{"formula": "LaY3P4", "sg": "Cmmm", "xc": "r2SCAN meta-GGA", "absorption of a small sphere in water (400 to 700 nm) [μm²/μm³]": 11, "absorption of a small sphere in water (700 to 1350 nm) [μm²/μm³]": 4.3}